First-principles data

Within DFT (PBEsol), Na3Ag2 [P4/mmm, no. 123] (at 1 GPa) is found to have a volume strain ε_V of -5.111 %.